rev-vdW-DF2//r²SCAN+rVV10 predicts that the reaction O-H* + Hf(OiPr)4 → O-Hf(OiPr)3* + iPrOH (Hf(OiPr)4 = tetraisopropoxohafnium) at a full inhibitor layer of acetic acid (bound by AcOH + OH* → C2H3O2* + H2O; 3.4 per nm²) on amorphous SiO₂ with 4.1 OH/nm² (1.45 nm² supercell) (remark: not checked against measurements; from a constrained structure, not a true saddle; one patch of a glass that a learned potential made; the slab has a lower form; the true top may be higher) has a transition-state energy (relative to the separated reactants) of -0.44 eV, an activation barrier (from the adsorbed state) of 0.89 eV and a shift of the transition-state energy by the inhibitor (inhibited less uninhibited surface, each at its best site) of 0.73 eV.
HSE06-D3(BJ)//r²SCAN+rVV10 gives the reaction N-H* + Ru(EtCp)2 → N-Ru(EtCp)* + EtCpH (Ru(EtCp)2 = bis(ethylcyclopentadienyl)ruthenium) at a full inhibitor layer of acetic acid (bound by AcOH + NH2* → C2H3O2* + NH3; 4.3 per nm²) on amorphous Si₃N₄ film surface with NH₂ and NH site densities of 4.3 and 4.3 nm⁻², respectively (1.16 nm² supercell) (remark: not checked against measurements; a spectator ligand has slipped on or left its metal; its edge-sharing tetrahedra may be unusually reactive; one patch of a glass that a learned potential made; the slab has a lower form) a transition-state energy (relative to the separated reactants) of 2.55 eV, an activation barrier (from the adsorbed state) of 3.36 eV and a shift of the transition-state energy by the inhibitor (inhibited less uninhibited surface, each at its best site) of 0.87 eV.
r²SCAN+rVV10 predicts that the reaction Ru(dmpd)2 → C14H21Ru* + H* (by C-H scission; Ru(dmpd)2 = bis(2,4-dimethylpentadienyl)ruthenium) at a full inhibitor layer of acetylacetone (enol) (bound by Hacac → C5H7O2* + ½ H2; 2.5 per nm²), less one molecule per cell, on pristine Ru(0001) (1.57 nm² supercell) (remark: not checked against measurements) has a transition-state energy (relative to the separated reactants) of -0.26 eV, an activation barrier (from the adsorbed state) of 0.83 eV, a shift of the transition-state energy by the inhibitor (inhibited less uninhibited surface, each at its best site) of 3.39 eV and a reaction energy (from the separated reactants to the adsorbed products) of -0.91 eV.